r²SCAN run on monoclinic Sr₂Mg₃H₁₀ in C2/m, (10-1) facet finished: ionization energy = 5.42 eV
r²SCAN run on cubic TlUO₃ in Pm-3m, (100) facet finished: ionization energy = 3.78 eV